First-principles data

HSE06 hybrid DFT predicts that tetragonal CaZr2Co2 (space group I4/mmm, No. 139) has a computed band gap of 0.0 eV.
HSE06 hybrid DFT gives tetragonal Ti2HfBi (space group P4/mmm, No. 123) a bulk modulus of 119 GPa.